B2GP-PLYP-D3(BJ)//ωB97X-D3(BJ) gives the reaction RhCl(OH)(g) + e⁻ → Rh(OH)⁺(g) + Cl⁻(g) + e⁻ (remark: not checked against measurements; a ground state's spin is unsure) a thermochemical onset at 0 K of 8.34 eV.
r²SCAN predicts that the Σ77 (645)[11-2] symmetric tilt grain boundary in bcc W (remark: this method missed its lab check) has an EGB of 2.717 J/m² and an excess volume per area, ΔV/A of 0.28 Å.
HSE06 ΔSCF on r2SCAN+rVV10 geometries predicts that a surface O atom (bonded to 2 Zr, and to Zr of the adsorbate; 0.1 Å above the adsorbate-free surface's top heavy atom) beside reacted Zr(NMe2)4 (split into C6H18N3Zr (on O and Zr) and C2H6N (on Zr)) on clean monoclinic ZrO₂(1̄11) surface (at a coverage of 0.75/nm²) (remark: its lab check passed, but had no case like this; other products may be lower) has an O 1s binding energy (referenced to the vacuum level of the adsorbate-free surface, calibrated to one measured line) of 535.00 eV and a XPS chemical shift of O 1s from the substrate component of -0.18 eV.
r2SCAN+rVV10//rev-vdW-DF2 predicts that an adlayer of CN on Ru/Si-terminated CsCl-type RuSi(110) (0.97 nm² cell) (remark: not checked against measurements; the surface itself rearranges) has a ΔEf per adsorbate at θ = 8.2 nm⁻² (ref. CH₄(g), NH₃(g), H₂(g)) of 3.13 eV.
B2GP-PLYP-D3(BJ)//ωB97X-D3(BJ) gives the gas-phase dissociative electron attachment e⁻ + Ge(OH)(OtBu) → Ge(OtBu) + OH⁻ (remark: not checked against measurements) a thermochemical onset at 0 K of 2.77 eV.
LDA gives aluminum- and silicon-doped Pca2_1 Hf₀.₅Zr₀.₅O₂ with the two dopants on 6.25% and 3.12% of the cation sites respectively and 1.56% of the O sites vacant for charge compensation (stress-free cell, one SQS of composition Zr₁₅Hf₁₄Al₂SiO₆₃, uniform +P to -P reversal, polar ↔ spacer layers) (remark: not checked against measurements; the polar phase is strongly distorted) a polarization switching barrier of 28.0 meV per formula unit, a relative energy of the reversed state (initial state = 0, dopants not redistributed) of 22.9 meV per formula unit and a ½ΔP on switching, c-axis component of 37.2 μC/cm2.
optB88-vdW//rev-vdW-DF2 predicts that the reaction Ir(CH2CHCH2)3(g) → Ir(s) + 2 CH2CCH2(g) + 3/2 C2H2(g) + 2 H2(g) (remark: this method missed its lab check, putting depositions too far uphill) has a reaction energy without zero-point or thermal corrections of 5.25 eV, a thermodynamic driving force as ΔG of reaction at 200 °C, each gas at 1 bar of 1.24 eV, a thermodynamic driving force as ΔG of reaction at 300 °C, each gas at 1 bar of 0.54 eV and a thermodynamic driving force as ΔG of reaction at 400 °C, each gas at 1 bar of -0.15 eV.
HSE06 predicts that an O interstitial (Oᵢ) in 4H-silicon carbide (at the global minimum of its migration energy profile) (remark: unreliable, as a carrier is only weakly bound; not checked against measurements) has a minimum principal component of the elastic dipole tensor, charge state -2, Fermi level at the valence band maximum (positive for expansion) of 11.0 eV, a middle of the three eigenvalues of the elastic dipole P, charge state q = -2, Fermi level pinned at the VBM, P > 0 for expansion of 11.0 eV and a largest eigenvalue of the defect force-dipole tensor at charge -2, with the Fermi level at the valence band edge (positive when the defect expands the lattice) of 21.9 eV.
LAK predicts that Y3Cu4Sn4 [Immm] (r2SCAN structure, axes a < b < c) has a Fermi velocity averaged over the Fermi surface of 6.84 ×10⁵ m/s.
HSE06 on r2SCAN geometries predicts that a Zn atom (bonded to 3 O and 1 H; to 3 O without the defect; 1.82 Å from the defect) at interstitial H (charge -1; as H on metal; nearest metals Zn at 1.7 Å, Zn at 1.8 Å, In at 2.1 Å, Zn at 3.1 Å and Zn at 3.7 Å) in amorphous In-Zn oxide (In:Zn = 1:2) (remark: such values missed their lab check; a learned potential made the glass; usually not the lowest form at this charge) has a ⁶⁷Zn quadrupole coupling constant (C_Q) of 32.0 MHz.
ωB97M-V//ωB97X-D3(BJ) predicts that gaseous FeCp(SiH3)(CO) (name: carbonyl(cyclopentadienyl)(silyl)iron) has an anion relaxation energy (E_relaxed − E_neutral geometry) of -0.27 eV.
RPBE on rescaled r2SCAN geometries predicts that a free-standing 0.99 nm thick (110) film of CuAl2 [I4/mcm] (9 atomic layers, both faces Al-terminated and cut 1.35 Å above the next Al layer, with 4.9 F atoms/nm² adsorbed in an ordered layer on the top face) (remark: this method missed its lab check on elements' work functions) has an average work function of the top and bottom surfaces of 4.26 eV.
LAK on r2SCAN geometries predicts that an O atom (bonded to 2 Ga and 1 Zn at 1.85 to 1.93 Å) in non-crystalline In–Ga–Zn oxide with [In]:[Ga]:[Zn] = 1:3:2 (sample 7, generated by quenching, no defect introduced) (remark: such values missed their lab check; a learned potential made the glass) has a C_Q(¹⁷O) of 5.13 MHz.
scalar-relativistic r2SCAN gives an isolated pair of neutral S and Os atoms (lowest electronic state found, spin-unrestricted) a net number of unpaired spins at a separation of 0.3 Å of 2, a net number of unpaired spins at a separation of 0.35 Å of 2, a net number of unpaired spins at a separation of 0.4 Å of 2, a net number of unpaired spins at a separation of 0.45 Å of 2, a net number of unpaired spins at a separation of 0.5 Å of 2 and a net number of unpaired spins at a separation of 0.6 Å of 2.
ωB97X-D3(BJ) predicts that gaseous ZrOI2 (name: diiodooxozirconium) has a Zr Hirshfeld charge of 0.76 e, an O Hirshfeld charge of -0.43 e and a Hirshfeld partial charge on each iodine atom of -0.16 e.
scalar-relativistic CCSD(T) gives a pair of neutral Si and Pt atoms in vacuum (lowest-lying state found, central collision (b = 0), energy in the centre-of-mass frame) (remark: not checked against measurements) a minimum approach distance at an energy of 1000 eV of 0.574 Å.